Q: What does one-shot HSE06 on r2SCAN+rVV10 orbitals and geometries give for a substrate-free Hf0.5Zr0.5O2 film 6 cation layers thick, cut parallel to the (101) plane of the tetragonal P42/nmc crystal (indexed on a 3.6 × 3.6 × 5.2 Å cell, Hf and Zr in alternate planes, bare, doped with 1 Si for Hf per 45 Å² cell, dopants in the outermost cation layer) (remark: not checked against measurements; the doped film is only metastable)?
A: The Si solution energy E_sol (α-cristobalite as source, monoclinic HfO2 as by-product) is 0.494 eV per Si.